compound  space group  method  net magnetization [μ_B/atom]
La$_{2}$Pd$_{2}$O$_{5}$  P4$_{2}$/m  r2SCAN  0.00